DFT results

* InGaZnO4 quenched into the amorphous state at 270 K ps⁻¹, Zn atom (neighbours O at 1.93, 1.94, 1.97 and 2.11 Å; nearest metal Ga at 3.08 Å; 2.49 Å from the defect) at interstitial H (charge +1; as a hydroxyl; nearest metals Zn at 2.5 Å, Zn at 2.5 Å, In at 2.7 Å, Ga at 3.0 Å and Ga at 3.0 Å): LAK ΔSCF on r2SCAN geometries (remark: not checked against measurements; a learned potential made the glass; without the cell's charged background, about 0.2 eV higher per unit of positive charge) ΔE_B(Zn 2p) with respect to the pristine-film Zn average 0.41 eV
* amorphous InZnO_x (In/Zn = 2/1), Zn atom (neighbours O at 1.89, 1.97, 1.99 and 2.12 Å; nearest metal In at 3.10 Å), defect-free, melt-quenched sample 2: r2SCAN ΔSCF (remark: not checked against measurements; a learned potential made the glass) ΔE_B(Zn 2p) with respect to the pristine-film Zn average -0.28 eV
* amorphous InGaZnO_x (In/Ga/Zn molar ratio 5/1/6), Zn atom (neighbours O at 2.00, 2.00, 2.02, 2.05 and 2.44 Å; nearest metal Zn at 2.90 Å; 2.25 Å from the defect) at an O vacancy (charge +2; the missing O was bonded to 2 In and 2 Zn; nearest metals Zn at 2.3 Å, In at 2.4 Å, Zn at 2.5 Å, In at 2.6 Å and Zn at 3.0 Å): LAK ΔSCF on r2SCAN geometries (remark: not checked against measurements; a learned potential made the glass; without the cell's charged background, about 0.2 eV higher per unit of positive charge) ΔE_B(Zn 2p) with respect to the pristine-film Zn average 0.45 eV
* amorphous InZnO_x (In/Zn = 1/5), Zn atom (with a share of the trapped electrons; neighbours O at 1.95, 1.99 and 2.02 Å; nearest metal Zn at 2.44 Å; 3.89 Å from the defect) at an O vacancy holding one H (charge -1; as H on metal; the missing O was bonded to 4 Zn; nearest metals Zn at 1.8 Å, Zn at 1.9 Å, Zn at 2.1 Å, Zn at 2.7 Å and Zn at 3.1 Å): r2SCAN ΔSCF (remark: not checked against measurements; a learned potential made the glass; it may ionize in a larger cell; metals trap two of the electrons, and in HSE06 such forms are almost never as stable as charge +1; without the cell's charged background, about 0.2 eV higher per unit of positive charge) ΔE_B(Zn 2p) with respect to the pristine-film Zn average -0.07 eV
* amorphous InZnO_x (In/Zn = 1/1), Zn atom (with a share of the trapped electrons; neighbours O at 2.00, 2.01 and 2.04 Å; nearest metal Zn at 2.59 Å; 1.8 Å from the defect) at an O vacancy (charge 0; the missing O was bonded to 1 In and 3 Zn; nearest metals Zn at 1.4 Å, Zn at 1.8 Å, Zn at 1.9 Å, In at 2.3 Å and Zn at 3.0 Å): LAK ΔSCF on r2SCAN geometries (remark: not checked against measurements; a learned potential made the glass) ΔE_B(Zn 2p) with respect to the pristine-film Zn average 0.12 eV
* amorphous InZnO_x (In/Zn = 1/2), Zn atom (neighbours O at 1.89, 1.96 and 1.99 Å; H at 1.76 Å; nearest metal Zn at 2.86 Å; 1.76 Å from the defect) at an O vacancy holding one H (charge +1; as H on metal; the missing O was bonded to 1 In and 2 Zn; nearest metals Zn at 1.9 Å, In at 2.0 Å, Zn at 2.0 Å, In at 3.2 Å and Zn at 3.3 Å): r2SCAN ΔSCF (remark: not checked against measurements; a learned potential made the glass; without the cell's charged background, about 0.2 eV higher per unit of positive charge) ΔE_B(Zn 2p) with respect to the pristine-film Zn average 0.32 eV
* amorphous In-Ga-Zn oxide (In:Ga:Zn = 2:3:1), Zn atom (neighbours O at 1.99, 2.00, 2.06, 2.19 and 2.22 Å; nearest metal Zn at 2.76 Å), defect-free, quenched sample 2: r2SCAN ΔSCF (remark: not checked against measurements; a learned potential made the glass) ΔE_B(Zn 2p) with respect to the pristine-film Zn average -0.04 eV
* amorphous In-Ga-Zn oxide (In:Ga:Zn = 4:2:3), random atom, defect-free: r2SCAN ΔSCF (remark: not checked against measurements; a learned potential made the glass) Zn 2p core-level binding energy shift relative to the Zn average in the defect-free film (minimum over 12 sites) -0.36 eV, Zn 2p binding energy minus its mean over Zn atoms in the defect-free film, highest of 12 sites 0.82 eV, 1σ spread of the Zn 2p core-level binding-energy shift over 12 sites 0.37 eV
* amorphous In-Ga-Zn oxide (In:Ga:Zn = 1:1:4), Zn atom (neighbours O at 1.91, 1.96, 1.96 and 2.15 Å; nearest metal Zn at 2.87 Å; 2.56 Å from the defect) at interstitial H (charge +1; as a hydroxyl; nearest metals Zn at 2.5 Å, Zn at 2.5 Å, Zn at 2.6 Å, Zn at 2.7 Å and Ga at 3.2 Å): HSE06 ΔSCF on r2SCAN geometries (remark: not checked against measurements; a learned potential made the glass; without the cell's charged background, about 0.2 eV higher per unit of positive charge) ΔE_B(Zn 2p) with respect to the pristine-film Zn average 0.39 eV
* amorphous In-Zn oxide (In:Zn = 1:3), Zn atom (with a share of the trapped electrons; neighbours O at 1.98, 2.01 and 2.01 Å; nearest metal Zn at 2.45 Å; 2.57 Å from the defect) at interstitial H (charge -1; as a hydroxyl; nearest metals Zn at 2.3 Å, Zn at 2.5 Å, Zn at 2.6 Å, In at 2.7 Å and Zn at 3.0 Å): HSE06 ΔSCF on r2SCAN geometries (remark: not checked against measurements; a learned potential made the glass; it may ionize in a larger cell; metals trap two of the electrons, and in HSE06 such forms are almost never as stable as charge +1; without the cell's charged background, about 0.2 eV higher per unit of positive charge) ΔE_B(Zn 2p) with respect to the pristine-film Zn average -0.79 eV
* amorphous InGaZnO_x (In/Ga/Zn molar ratio 2/1/1), Zn atom (neighbours O at 1.86, 1.87 and 1.89 Å; nearest metal Zn at 3.18 Å; 2.5 Å from the defect) at interstitial H (charge +1; as a hydroxyl; nearest metals Zn at 2.5 Å, In at 2.6 Å, In at 2.7 Å, In at 2.9 Å and In at 3.2 Å): r2SCAN ΔSCF (remark: not checked against measurements; a learned potential made the glass; without the cell's charged background, about 0.2 eV higher per unit of positive charge) ΔE_B(Zn 2p) with respect to the pristine-film Zn average 0.09 eV
* a-HfO2 on a-InGaZn4O7, Zn atom (bonded to 5 O at 1.97 to 2.30 Å; 6.1 Å into the amorphous InGaZn4O7 from the interface) in a stack: PBEsol ΔSCF on HSE06 geometries (remark: atoms' shifts narrowly missed their lab check; one small model of the interface) Zn 2p chemical shift from the average binding energy in the bulk-like region of the amorphous InGaZn4O7 -0.44 eV, initial-state contribution to the Zn 2p core-level shift relative to the mean line inside the amorphous InGaZn4O7 -0.58 eV, Zn 2p final-state shift vs. the mean BE inside the a-InGaZn4O7 layer 0.14 eV
* amorphous GaZnO_x (Ga/Zn = 1/2), Zn atom (with a share of the trapped electrons; neighbours O at 1.98, 2.04 and 2.05 Å; nearest metal Ga at 2.38 Å; 3.55 Å from the defect) at interstitial H (charge -1; as a hydroxyl; nearest metals Zn at 2.4 Å, Ga at 2.5 Å, Zn at 2.5 Å, Zn at 2.5 Å and Ga at 3.0 Å): r2SCAN ΔSCF (remark: not checked against measurements; a learned potential made the glass; metals trap two of the electrons, and in HSE06 such forms are almost never as stable as charge +1; without the cell's charged background, about 0.2 eV higher per unit of positive charge) ΔE_B(Zn 2p) with respect to the pristine-film Zn average -0.43 eV
* amorphous InGaZnO_x (In/Ga/Zn molar ratio 10/1/1), Zn atom (neighbours O at 2.05, 2.11, 2.12, 2.17 and 2.23 Å; H at 1.82 Å; nearest metal In at 2.89 Å; 1.82 Å from the defect) at interstitial H (charge -1; as H on metal; nearest metals Zn at 1.8 Å, In at 2.0 Å, In at 2.1 Å, Zn at 3.2 Å and In at 3.3 Å): HSE06 ΔSCF on r2SCAN geometries (remark: not checked against measurements; a learned potential made the glass; usually not the lowest form at this charge; without the cell's charged background, about 0.2 eV higher per unit of positive charge) ΔE_B(Zn 2p) with respect to the pristine-film Zn average 0.00 eV
* amorphous In-Ga-Zn oxide (In:Ga:Zn = 4:1:1), Zn atom (neighbours O at 1.91, 2.02, 2.16 and 2.16 Å; H at 1.73 Å; nearest metal In at 2.98 Å; 1.73 Å from the defect) at an O vacancy holding one H (charge -1; as H on metal; the missing O was bonded to 2 In, 1 Ga and 1 Zn; nearest metals Zn at 1.8 Å, In at 1.8 Å, Zn at 2.5 Å, In at 2.7 Å and In at 3.5 Å): HSE06 ΔSCF on r2SCAN geometries (remark: not checked against measurements; a learned potential made the glass; it may ionize in a larger cell; metals trap two of the electrons, and in HSE06 such forms are almost never as stable as charge +1; without the cell's charged background, about 0.2 eV higher per unit of positive charge) ΔE_B(Zn 2p) with respect to the pristine-film Zn average -0.04 eV
* amorphous InGaZnO_x (In/Ga/Zn molar ratio 2/1/3), Zn atom (neighbours O at 1.91, 1.95, 2.05 and 2.22 Å; nearest metal Ga at 2.90 Å), defect-free, melt-quenched sample 2: HSE06 ΔSCF on r2SCAN geometries (remark: not checked against measurements; a learned potential made the glass) ΔE_B(Zn 2p) with respect to the pristine-film Zn average 0.90 eV